formula & space group & case & method & ionisation energy [eV] \\
\hline
monoclinic Nb₂SeS₃Br₄ & Cm, monoclinic & nanosheet, 3 layers thick & rVV10 & 5.56 \\
monoclinic RbGeCl₃(100) slab & P2₁/m, monoclinic & 21.9 Å thick film & PBE & 5.78 \\
ordered Zr₀.₅Ti₀.₅O₂ & - & (100) surface slab, approximately 10 Å thick & PBE & 6.49 \\
orthorhombic ScHO₂ & Cmc2₁, orthorhombic & nanosheet, 3 layers thick & rev-vdW-DF2 & 5.49 \\
rhombohedral AlInZnO₄(112̄0) slab & R3m, rhombohedral & 6.6 Å thick film & r2SCAN & 6.45 \\
monoclinic ordered AlP₀.₂₅As₀.₇₅(010) slab & Cm, monoclinic & 6.0 Å thick film & HSE06@PBE & 5.85 \\
TiS₃ & - & nanosheet & r2SCAN+D3(BJ)-ATM & 5.57 \\
monoclinic As₂Se₃ & - & nanosheet, 1 monolayer & r2SCAN+rVV10 & 5.70 \\